compound; space group; case; method; remark; surface energy σ [J/m^2]
KGd₂H₂Se₂(101̄0) surface; No. 194; -; DFT (r2SCAN); -; 0.56
ordered HfPtSn₀.₅Ge₀.₅(010) surface; No. 31; -; r2SCAN+rVV10; -; 1.74
Ti₃N(101̄0) surface; No. 167; -; DFT (r2SCAN); -; 2.48
Be2NiAl2GeO8; P21/m; (210) surface; r2SCAN+U; may be polar; 2.10
Na3Sc7Zr3S15; Cm; (20-3) surface; DFT (r2SCAN); -; 0.54
Hf₃Si₂As₄(001) surface; No. 59; -; DFT (r2SCAN); -; 0.84
ScTi5N4; C2/m; (100) surface; DFT (r2SCAN); -; 1.70
LaAlWO₆(112̄4) surface; No. 163; -; DFT (r2SCAN); -; 1.06
LiTiTa₂N₄(0001) surface; No. 164; same facet, different termination; DFT (r2SCAN); -; 1.27
As₁₅Te₂S₁₆Br₁₅(102) surface; No. 1; -; r2SCAN+rVV10; may be polar; 0.21
Ti₃BN(104̄) surface; No. 11; -; DFT (r2SCAN); -; 2.60
NiPtGe(001) surface; No. 129; NM calculation; DFT (r2SCAN); -; 1.35